{"compound": "β-lead(II) oxide", "system": "neutral missing O atom, 32-atom supercell", "method": "rVV10", "mean radial displacement of the defect's first coordination shell (positive outward) [Å]": -0.059, "maximum atomic displacement in the host lattice [Å]": 0.267}
{"compound": "monoclinic lanthanum tantalate", "system": "neutral missing O atom (site 3 of 4), 24-atom supercell", "method": "GGA-PBE", "mean radial displacement of the defect's first coordination shell (positive outward) [Å]": 0.018, "maximum atomic displacement in the host lattice [Å]": 0.166}
{"compound": "AlGa5PAs5", "space_group": "Pm", "system": "neutral As-on-Ga antisite defect (site 5 of 5), 24-atom supercell", "method": "GGA-PBE", "mean radial displacement of the defect's first coordination shell (positive outward) [Å]": 0.106, "maximum atomic displacement in the host lattice [Å]": 0.170}
{"compound": "Si2SnGeO8", "space_group": "Cmm2", "system": "neutral missing Si atom (site 2 of 2), 24-atom supercell", "method": "r²SCAN", "mean radial displacement of the defect's first coordination shell (positive outward) [Å]": 0.134, "maximum atomic displacement in the host lattice [Å]": 0.224}